DFT results

Calculations on Hf4As8O27 [P21] with DFT (r2SCAN) yield a separation between the self-trapped electron level and the bottom of the conduction band of 3.07 eV, an electron self-trapping energy of 1.57 eV and an electron self-trapping energy at a metal or metalloid site of 1.57 eV.

Calculations on Al3NbO4(PO4)2 [P-1] with DFT (r2SCAN) yield a separation between the self-trapped electron level and the bottom of the conduction band of 2.01 eV, an electron self-trapping energy of 0.99 eV and a Nb-centered electron polaron level depth of 2.01 eV.

Calculations on Ca2Hf7O16 [P-31c] with DFT (r2SCAN) yield a separation between the self-trapped electron level and the bottom of the conduction band of 2.31 eV, an electron self-trapping energy of 1.07 eV and a Hf-centered electron polaron level depth of 2.31 eV.

Calculations on Sr$_{2}$Nb$_{2}$O$_{7}$ (strontium pyroniobate) [Cmc2$_{1}$, #36] with DFT (r2SCAN) yield a separation between the self-trapped electron level and the bottom of the conduction band of 0.86 eV, an electron self-trapping energy of 0.23 eV and a Nb-centered electron polaron level depth of 0.86 eV.